Formula  Symmetry  Method  Superconducting temperature by isotropic Eliashberg theory [K]
CuSe  F-43m  isotropic Eliashberg theory in PBEsol  1.5
tetragonal NaPb6Sn  No. 123  isotropic Eliashberg theory in PBEsol  3.4
cubic YbAg  No. 221  isotropic Eliashberg theory in PBEsol  0.0
LaRuGeO  P4/nmm  isotropic Eliashberg theory in PBEsol  1.7
cubic Y4MgAg3  No. 229  isotropic Eliashberg theory in PBEsol  0.2
SrNiN  P42/mmc  isotropic Eliashberg theory in PBEsol  0.0
trigonal Sc3Zr2S4  No. 164  isotropic Eliashberg theory in PBEsol  3.0
cubic TiNbRu2  No. 225  isotropic Eliashberg theory in PBEsol  19.2